Zn4TeS3 (P63mc) | DFT (r2SCAN) | reciprocal of the direction-averaged inverse hole effective mass: 0.413 m_e | maximum phonon frequency at Γ (simulation cell): 314.6 cm-1 | mixing energy relative to ZnS and ZnTe in the P63mc structure: 38.81 meV/atom
Zr₃Pd (Pm3̄n) | DFT-PBEsol | volume per atom: 19.8 Å3/atom
ordered AgGaS₀.₅Te₁.₅ (P3m1), keeping the In₂Ga₂STe₃ lattice | PBEsol+D3(BJ) | N(E) within ~0.2 eV of E_F: 0.751 states/eV per atom
Pt₂AgIn (P4/mmm) | DFT-PBEsol | K_0: 185 GPa
Mg₂ZrRh₄Ge (P4/mmm) | DFT (r2SCAN) | lattice parameter along the a axis: 4.321 Å | unit-cell parameter c: 6.414 Å | ρ: 8.654 g/cm^3 | average nearest-neighbor distance ⟨d_NN⟩: 2.664 Å
La₃Y₃InGa₂Ge₃ (C2), +3% equibiaxial strain in (001) | hybrid DFT (HSE06) | N(E) within ~0.4 eV of E_F: 0.589 states/eV per atom | strain energy: 20.13 meV/atom | average in-plane stress (tensile positive): 3.829 GPa
BaAg₂SiS₂Te₂ (C2), +0.8% equibiaxial strain in (001) | DFT-PBEsol | strain energy: 0.413 meV/atom | average in-plane stress (tensile positive): 0.313 GPa
Pt3In (R-3m) | DFT-PBEsol | N(E) within ~0.4 eV of E_F: 0.674 states/eV per atom
WIr4Al3 (P4/mmm) | PET-OMat-S (machine-learned potential) | volume per atom: 14.1 Å3/atom
Na3HF2 (P-3m1) | TPSSh | computed direct band gap: 6.431 eV
CaSiTeO₆ (P6̄c2), uniaxial strain ∥ [0001]: +4.5% | r²SCAN+D3(BJ)-ATM | volume per atom: 12.2 Å3/atom
Na₂AgBi (Cmcm) | DFT (LDA) | reciprocal of the direction-averaged inverse hole effective mass: 0.315 m_e